Formula, Space group, Theory, Volume-normalized absorption cross section of a small nanosphere in water (400–700 nm) [μm²/μm³], Volume-normalized absorption cross section of a small nanosphere in water (700–1350 nm) [μm²/μm³]
gamma2-CoZn13, -, r²SCAN, 7.1, 3.0
Li3CmAs2, P-3m1, r²SCAN, 9.3, 1.8
BaScZn2, P4/mmm, r²SCAN, 23, 7.3
BaCu4Ga4 intermetallic, "I4/m, #87", r²SCAN, 13, 3.4
TaCuAu4 intermetallic, "P4/mmm, #123", r²SCAN, 21, 3.4
TiTaCrIr intermetallic, "F-43m, #216", r²SCAN, 8.4, 2.3
Ta7Ir intermetallic, "Pm-3, #200", r²SCAN, 11, 3.9
Ca2Mg3In intermetallic, "R-3m, #166", r²SCAN, 29, 3.8
ordered Hf1.5Ti0.5Cu, "P4mm, #99", r²SCAN, 13, 4.8
Zr3Rh2Si3 (zirconium rhodium silicide), "Cmcm, #63", r²SCAN, 13, 5.3
Pt7Ga3 intermetallic, "C2/m, #12", r²SCAN, 14, 4.1
Sr2Au3AlSn4 intermetallic, "P-4m2, #115", r²SCAN, 14, 6.1